DFT results

The reaction [C6H4N3]* + Hf(NMe2)4 → NMe2* + [C6H4N3]Hf(NMe2)3* (Hf(NMe2)4 = tetrakis(dimethylamido)hafnium) at a full inhibitor layer of benzotriazole (bound by benzotriazole + OH* → C6H4N3* + H2O; 4.2 per nm²) on amorphous HfO2 surface with an OH density of 6.7 nm⁻² (surface cell area 1.19 nm², p = 10 Pa) was studied in transition-state theory on ωB97M-V//r2SCAN+rVV10 (remark: not checked against measurements; from a constrained structure, not a true saddle; one patch of a glass that a learned potential made; with estimated vibrations), where its log10 k_fwd (k_fwd in s⁻¹, adsorbed reactant) at 250 °C equals -16.8.
The reaction O-H* + Ru(EtCp)2 → O-Ru(EtCp)* + EtCpH (Ru(EtCp)2 = bis(ethylcyclopentadienyl)ruthenium) at a full inhibitor layer of aniline (bound by aniline + OH* → C6H6N* + H2O; 4.3 per nm²) on amorphous InGaZnO4 with 6.9 OH per nm² (1.16 nm² cell, gas at 10 Pa) was studied in transition-state theory on HSE06-D3(BJ)//r2SCAN+rVV10 (remark: not checked against measurements; a higher saddle may lie on the way; one patch of a glass that a learned potential made; the slab has a lower form; with estimated vibrations), where its log10 of the net rate per site in s⁻¹ at 150 °C, ignoring competing reactions equals -43.1, its log10 of the net rate per site in s⁻¹ at 250 °C, ignoring competing reactions equals -35.2 and its log10 of the net rate per site in s⁻¹ at 350 °C, ignoring competing reactions equals -29.8.
The reaction Hf(MeCp)2Me2 → Hf(MeCp)2Me* + Me* (Hf(MeCp)2Me2 = dimethylbis(methylcyclopentadienyl)hafnium) on TiN (100), bare (surface cell area 1.78 nm², p = 10 Pa) was studied in transition-state theory on optB88-vdW//r2SCAN+rVV10 (remark: r2SCAN+rVV10 missed its lab check on sticking probabilities; from a constrained structure, not a true saddle; its electronic state is in doubt; the product can fall back, so it assumes a further step that takes 1 s; with estimated vibrations), where its log10 of the net rate per site in s⁻¹ at 150 °C, ignoring competing reactions equals -6.3, its log10 of the net rate per site in s⁻¹ at 250 °C, ignoring competing reactions equals -8.0, its log10 of the net rate per site in s⁻¹ at 350 °C, ignoring competing reactions equals -9.2 and its log10 of the net rate per site in s⁻¹ at 450 °C, ignoring competing reactions equals -10.1.
MoOCl4 adsorbed on Ru(0001), with a full layer of H in fcc hollows (1.01 nm² cell, gas at 10 Pa) was studied in transition-state theory on rev-vdW-DF2//r2SCAN+rVV10 (remark: not checked against measurements; another reaction may be faster; crowded by its periodic images; the adsorbed molecule is an ion), where its log10 of the equilibrium fractional coverage of the molecular (non-dissociated) precursor state at 250 °C, ignoring its reactions equals -5.6.